* Sr2Zn4GaSnGe2 (space group Amm2): r2SCAN ρ 6.044 g/cm³, average nearest-neighbour interatomic distance 2.717 angstrom, unit cell dimension a 6.249 angstrom, b-axis lattice constant 6.234 angstrom, lattice parameter c 10.87 angstrom, mean distance between the tin site and the 5 closest atoms 2.722 angstrom
* SnFe3Ge2 (space group P6/mmm): LDA density of states within about 0.2 eV of the Fermi energy 1.167 states/eV per atom, electron spin polarization in an energy window around EF -58.21 %, maximum local spin moment 1.259 μ_B
* GaAl2N2Sb (space group P2_1): N12 ΔEf -0.40 eV per atom
* MgSbS2Cl (space group C2/m): PET-OMAD-S (machine-learned potential) ΔEf -1.02 eV per atom
* CuCd2GaO4 (space group I-42m): r2SCAN density of states within about 0.2 eV of the Fermi energy 0.297 states/eV per atom, electron spin polarization in an energy window around EF -86.02 %, maximum local spin moment 0.141 μ_B
* Sr3CaHg2Ge2 (space group P-4m2): MACE-MPA-0 (machine-learned potential) bulk modulus 33 GPa
* CsNa2P (space group Pmmn): PBEsol+D3(BJ) electron effective mass m* 0.14 m₀
* TaMo3 (space group Fm-3m): PBEsol density of states within about 0.2 eV of the Fermi energy 0.489 states/eV per atom, avg. Fermi velocity vF 6.922 10⁵ m/s, ħω_p (directional average) 7.385 eV, (ρλ)_avg over directions 7.384 10⁻¹⁶ Ω m²
* ScIn2AlN4 (space group C2/m): PBEsol ε(0) 41.3
* SrIrZn (space group Imma): PET-OMat-S (machine-learned potential) ΔEf -0.26 eV per atom
* WVTiC3 (space group P-6): r2SCAN ΔEf -0.19 eV per atom
* Ir2MgAl (space group P4/mmm): HSE06 density of states within about 0.2 eV of the Fermi energy 0.193 states/eV per atom, avg. Fermi velocity vF 11.26 10⁵ m/s, polycrystalline shear modulus in the Voigt-Reuss-Hill approximation 122.2 GPa, E_VRH 304.4 GPa, C11 368.6 GPa, C12 129.6 GPa
* Y3PS2 (space group P-3m1): MS2 ΔEf -2.07 eV per atom
* ZnTiF6 (space group Fm-3m), +3% biaxial strain in the (001) plane, other dimensions held: PET-MAD-S 1.6 (machine-learned potential) E_strain 16.11 meV/atom, average in-plane stress (tensile positive) 5.317 GPa
* ZrTiSnS6 (space group P3m1), +1% uniaxial strain along [11-20]: PET-OMAD-S+D3(BJ) (machine-learned potential) E_strain 0.789 meV/atom, uniaxial stress σ (positive in tension) 1.266 GPa
* In2Al2P3As (space group R3m), uniaxial strain ε = +1% along [0001]: PBEsol atomic volume 23.5 Å³/atom